Within r²SCAN+rVV10, InAl2Sb3 (space group Cmc21, No. 36) is found to have an enthalpy of formation of -0.22 eV/atom.

Li2Zr3Ta2C4N2 (space group R-3m, No. 166) was studied in r2SCAN, where its total magnetic moment per atom equals 0.00 μB/atom.

rhenium(VII) oxide (space group Cmc21, No. 36) was studied in r2SCAN, where its total magnetic moment per atom equals 0.00 μB/atom.

a (130)-oriented Pt2CuB surface (space group Immm, No. 71) was studied in r2SCAN, where its E_ads of H2O (r2SCAN) equals -0.63 eV, its E_ads of NH3 (r2SCAN) equals -1.37 eV and its E_ads(H2O) − E_ads(NH3) (r2SCAN) equals 0.74 eV.

Within r2SCAN, WNi6Sn (space group Pmm2) is found to have a total magnetic moment per atom of 0.00 μB/atom.

Rh2Se3 (space group R-3) was studied in r²SCAN+rVV10, where its volume per atom equals 19.4 Å³ per atom.

Within r2SCAN, molybdenum trioxide (space group Fdd2, No. 43) is found to have an enthalpy of formation of -1.99 eV/atom. When MoO3 (Pnma) is measured, the formation enthalpy is -180 kcal/mol.

Within LDA, SrRh6As4 (space group P-6m2, No. 187) is found to have a bulk modulus K of 202 GPa.

Within r²SCAN+rVV10, Y5Hf3N8 (space group R-3m, No. 166) is found to have an enthalpy of formation of -2.06 eV/atom.

Within HSE06+D3, aluminum sulfide (space group R3m, No. 160) is found to have a volume per atom of 18.7 Å³ per atom.

Within r2SCAN, a (001)-oriented Ti4Al2Sb surface (space group P4/nmm, No. 129) is found to have an E_surf of 0.92 J/m2.

Within r2SCAN, Fe19Ga3GeTe4 (space group Pmm2, No. 25) is found to have a total magnetic moment per atom of 1.92 μB/atom.

BeAl2C2 (space group P-4m2, No. 115) was studied in r2SCAN, where its calculated minimum direct band gap equals 1.79 eV.

Within r2SCAN, GaWO4F (space group C2/c) is found to have an enthalpy of formation of -2.33 eV/atom.

Within the study of doping limits (r²SCAN, against HSE06's band edges), BaIn2O4 (space group Pnma, No. 62) is found to have a lowest Fermi level attainable by p-type doping, referenced to the VBM of 1.01 eV and an n-type doping limit below the conduction band minimum of -0.26 eV.

Within rev-vdW-DF2, AuGa8Br8Cl7 (space group P1, No. 1) is found to have a total magnetic moment per atom of 0.00 μB/atom.